- a Si dangling bond (backed by two O and one Ge) near the interface of SiO2 on Ge(001), 1.1 Å into the amorphous SiO2 from interface 2, total charge 0, reaction: Si• + HCl → Si-Cl + H: r2SCAN (remark: one path at one site in one model; not checked against measurements) energy of the reaction-path starting point relative to the neutral dangling bond and HCl at infinite separation 0.37 eV, E<sub>TS</sub> relative to neutral DB + HCl(g) 0.64 eV, reaction energy at infinite separation of reactants and products 0.16 eV
- amorphous InZnO_x (In/Zn = 1/3), O atom (of a hydroxyl; neighbours Zn at 1.99 Å (which has 4 O), In at 2.35 Å (6 O), Zn at 2.42 Å (5 O); H at 0.968 Å; 0.97 Å from the defect) at interstitial H (charge -1; as a hydroxyl; nearest metals Zn at 2.4 Å, Zn at 2.7 Å, Zn at 2.7 Å, In at 2.8 Å and In at 2.9 Å): HSE06 ΔSCF on r2SCAN geometries (remark: a learned potential made the glass; it may ionize in a larger cell; metals trap two of the electrons, and in HSE06 such forms are almost never as stable as charge +1; includes a lasting rearrangement of the glass; without the cell's charged background, about 0.2 eV higher per unit of positive charge) oxygen 1s core-level binding energy minus its mean value in the film without defects 0.91 eV
- bare Ir(111) surface, ordered monolayer of the amine C18H39N (R-NH2 → RNH2*, R = octadecyl), coverage 3.93 molecules nm⁻², 1 per surface cell: r2SCAN+rVV10 on rev-vdW-DF2 geometries (remark: this kind of calculation missed its lab check; such changes were mostly too negative) work function change upon coating -3.15 eV
- gas-phase protolysis Pt(CH3)2CpF + HF → Pt(CH3)CpF2 + CH4: r2SCAN-D4//ωB97X-D3(BJ) (remark: the same calculation in ωB97M-V missed its lab check on transition metals' reaction enthalpies) enthalpy of reaction at 298 K 12.6 kJ/mol
- a-HfO<sub>2</sub>-coated a-Al<sub>2</sub>O<sub>3</sub>, O atom (bonded to 3 Al at 1.75 to 1.95 Å; 2.4 Å from the defect's centre; 4.5 Å into the amorphous Al2O3 from the other interface) at interstitial H (charge -1; 4.7 Å into the amorphous Al2O3 from the interface) in a stack: PBEsol ΔSCF on HSE06 geometries (remark: atoms' shifts narrowly missed their lab check; one small model of the interface) E<sub>B</sub> − ⟨E<sub>B</sub>⟩ for O 1s (average taken inside the amorphous Al<sub>2</sub>O<sub>3</sub> without the defect) -0.68 eV, initial-state contribution to the O 1s core-level shift relative to the mean line position inside defect-free amorphous Al<sub>2</sub>O<sub>3</sub> -0.72 eV, O 1s CLS, screening part (ref. mean line inside defect-free a-Al<sub>2</sub>O<sub>3</sub>) 0.04 eV
- hafnon (HfO<sub>4</sub>Si), Cd<sub>Hf</sub> center: r2SCAN QTAIM charge of the Cd atom with the defect in the 0 charge state 1.44 e, QTAIM charge of the Cd atom with the defect in the -2 charge state 1.45 e
- the reaction NH3* → NH2* + H* on Mo(110) precovered with 3.6 PF3 per nm², 1.12 nm² cell: harmonic transition-state theory on RPBE//rev-vdW-DF2 (remark: any barrier to entering the layer is left out) log10 of the reactive sticking coefficient at 300 °C, neglecting site blocking by the layer -3.7
- the gas-phase ligand exchange Rh(CH2CHCH2)3 + TiCl4 → Rh(CH2CHCH2)2Cl + Ti(CH2CHCH2)Cl3: ωB97X-D3(BJ) relative entropy ΔS of the singlet TS in step 2 of 2 at 298 K and 1 bar (separated reactants as zero) -179.7 J/(mol K), ZPE(TS) − ΣZPE(separated reactants) for step 2 of 2 on the singlet path 3.1 kJ/mol
- amorphous InZnO_x (In/Zn = 2/1), O atom (bonded to 4 In at 2.10 to 2.61 Å), non-defective cell, melt-quench realization 8: LAK on r2SCAN geometries (remark: such values missed their lab check; a learned potential made the glass) nuclear quadrupole coupling constant C_Q of ¹⁷O -1.70 MHz
- gas-phase ion-pair formation e⁻ + BCpMe2 → BCpMe⁺ + CH3⁻ + e⁻: B2GP-PLYP-D3(BJ)//ωB97X-D3(BJ) (remark: not checked against measurements) thermodynamic energy threshold E<sub>thr</sub> at 0 K 8.61 eV
- aqueous Ge(OH)-Si at a corner of a ten-atom cage cut from silicon and capped with H, as on a (111) face, with Si elsewhere, reactant, before attack at the bond written as a dash: ωB97M-V/SMD//B3LYP-D4 WBI of the Ge–Si bond to the leaving group 0.97, charge of the central Ge in Knizia's intrinsic atomic orbital scheme 0.35 e, IAO charge q(Si) of the leaving atom 0.27 e, E<sub>HOMO</sub> -9.034 eV, ε<sub>LUMO</sub> (orbital may be diffuse) 0.162 eV
- atomic O on Al(CH<sub>3</sub>)-precovered (5.9 nm⁻²) Al/Rh-terminated RhAl(110), surface cell area 1.01 nm²: optB88-vdW//rev-vdW-DF2 (remark: the same calculation in rev-vdW-DF2 missed its lab check on clean surfaces; an adsorbed state may be short-lived) formation energy with H<sub>2</sub>O(g) and H<sub>2</sub>(g) as reference states 0.50 eV, change in adsorbate binding energy from the clean surface (positive = weakened, negative = strengthened) 1.23 eV
- the gas-phase abstraction SiCl4 + GeH3 → SiCl3 + GeH3Cl: ωB97X-D3(BJ) Ge-Cl distance (new bond, second product) 2.15 Å, Mayer bond order of the second product's new germanium–chlorine bond 1.01, Hirshfeld charge on Ge in the second product 0.33 e
- zinc blende GaP (F-43m), Hf<sub>Ga</sub> center, charge -1, spin 1, about C3v symmetry, nucleus: Ga with 4 P at 2.35 to 2.36 Å, 7.73 Å from the atom with the most spin, mean of 6 alike: DD-PBE0 on HSE06 geometries Voronoi spin population of the atom 0.006 electrons
- amorphous In-Zn oxide (In:Zn = 1:5), O atom (bonded to 4 Zn; 2.82 Å from the defect) at an O vacancy (charge 0; the missing O was bonded to 4 Zn; nearest metals Zn at 1.7 Å, Zn at 1.8 Å, Zn at 1.9 Å, Zn at 2.1 Å and Zn at 3.2 Å): r2SCAN (remark: such values missed their lab check; a learned potential made the glass; it may ionize in a larger cell; the sign means little, as η is near 1) nuclear quadrupole coupling constant C_Q of ¹⁷O 2.21 MHz, asymmetry parameter of the nuclear quadrupole interaction 0.97
- zinc blende GeSi, Cd<sub>Si</sub> center, an ordered alloy, charge 0, spin 1, about C3v symmetry, nucleus: Si with 4 Ge at 2.36 to 2.41 Å, 2.36 Å from the atom with the most spin, mean of 3 alike: HSE06 (remark: the ground state is unsure; probably depends on the cell's size; the isotropic part lacks core polarization) ²⁹Si a<sub>iso</sub> 3.96 MHz, anisotropic part b of the silicon-29 hyperfine interaction (where A∥ = a + 2b) -0.70 MHz
- a bilayer of GaSe-type Ga2SSe (S-Ga-Ga-Se from the bottom) on H-MoTe2 sliding from AbA BaaB to AbA CbbC stacking, sites lettered from the bottom, anions in capitals, strained to a common lattice: optB86b-vdW (remark: not checked against measurements; sensitive to the choice of valence shells) interlayer binding energy (in AbA BaaB stacking) 21.10 meV/Å², sliding barrier (out of AbA BaaB stacking) 19.44 meV per unit cell, sliding barrier per area (out of AbA BaaB stacking) 1.736 meV/Å², sliding barrier (out of AbA CbbC stacking) 10.36 meV per unit cell, peak interlayer shear stress (out of AbA BaaB stacking) 375 MPa
- van der Waals heterostructure of monolayer PtS<sub>2</sub> on polar monolayer Al<sub>2</sub>Te<sub>3</sub> (α-In<sub>2</sub>Se<sub>3</sub> structure), 2×2 on √3×√3R30° cells, polar layer strained, change on switching the dipole from away from PtS<sub>2</sub> to toward it: rev-vdW-DF2 (remark: not checked against measurements; rough, as the gap is nearly or fully closed) change in electrostatic potential difference (top vacuum minus bottom vacuum) 2.371 V, change in ΔE<sub>C</sub> (E<sub>C</sub> of PtS<sub>2</sub> minus E<sub>C</sub> of the polar layer) -1.240 eV, change in the site-averaged electrostatic potential difference (PtS<sub>2</sub> minus polar layer) 1.127 V
- CoCl<sub>2</sub> adsorbate on the CoSi(100) slab with mixed Co–Si termination and a pre-existing H adlayer of 15.4 atoms/nm², surface cell area 1.17 nm²: r2SCAN+rVV10//rev-vdW-DF2 (remark: the same calculation in rev-vdW-DF2 missed its lab check on clean surfaces; the slab's lower magnetic state isn't used) E<sub>ads</sub> (negative if bound) -2.27 eV, change in adsorbate binding energy from the clean surface (positive = weakened, negative = strengthened) 1.17 eV
- clean β-Ga<sub>2</sub>O<sub>3</sub>(010) surface, C atom (in C5H7O2; bonded to O and 2 C; one of 2 alike) of reacted acetylacetone (enol) (split into C5H7O2 (on Ga) and H (on O)), surface concentration Γ = 0.73 nm⁻²: HSE06 ΔSCF on r2SCAN+rVV10 geometries (remark: not checked against measurements; the surface is metastable, as it has a lower form; other products may be lower; less sure, as electrons probably drifted into a level that the hole pulls down) C 1s CLS relative to the C bonded to O and 2 C in gas-phase acetylacetone (Hacac), with C–O bond 1.25 Å and C–C bonds 1.43 to 1.50 Å 0.53 eV
- α-cristobalite SiO2(101) with 4.9 single silanols per nm², Se atom (in C3H9ClSbSeSi; bonded to Si and Sb; accepting an H bond from O) of the adsorbed product of the step O-SbCl2* + Se(SiMe3)2 → O-SbCl(Se(SiMe3))* + SiMe3Cl (earlier: SbCl3 binds at O-H and loses Cl as HCl), coverage 0.61 per nm²: r2SCAN+rVV10 (remark: the product may have lower forms) bond distance R(Se–Si) 2.33 Å, bond distance R(Se–Sb) 2.56 Å, H···A hydrogen-bond length (accepted from O) 2.72 Å, height relative to the topmost heavy atom of the surface before adsorption 2.1 Å
- amorphous InGaO_x (In/Ga = 1/2), O atom (bonded to 1 In and 2 Ga; 3.64 Å from the defect) at interstitial H (charge +1; as a hydroxyl; nearest metals Ga at 2.4 Å, In at 2.6 Å, Ga at 3.1 Å, Ga at 3.2 Å and In at 3.2 Å): HSE06 on r2SCAN geometries (remark: such values missed their lab check; a learned potential made the glass; includes a lasting rearrangement of the glass) nuclear quadrupole coupling constant C_Q of ¹⁷O 5.23 MHz
- bare Cu(111), C atom (in C2H6Al; bonded to 3 H and Al; one of 2 alike) of the adsorbed product of the step AlMe3 → AlMe2* + Me*, coverage 1.14 per nm²: r2SCAN ΔSCF on r2SCAN+rVV10 geometries (remark: not checked against measurements; the product may have lower forms) C 1s CLS (reference: C bonded to 3 H and Al in TMAl gas, WF of the adsorbate-free surface added) -1.57 eV, initial-state part of the C 1s shift (relative to C bonded to 3 H and Al in gaseous AlMe3, after adding the adsorbate-free surface's work function) 0.68 eV, final-state (screening) part of the C 1s shift (relative to C bonded to 3 H and Al in gaseous AlMe3, after adding the adsorbate-free surface's work function) -2.25 eV
- MgZn7Se8 (F-43m), S on Se's site, an ordered alloy, on the 16e site with 3 Zn + 1 Mg neighbours at a mean 2.47 Å, with the pure elements as reservoirs: rev-vdW-DF2 with HSE06 band edges (remark: not checked against measurements) formation energy with the Fermi level at midgap -0.37 eV, q minimizing the formation energy E<sub>f</sub>(q) at E<sub>F</sub> = E<sub>g</sub>/2 above the VBM 0.00 e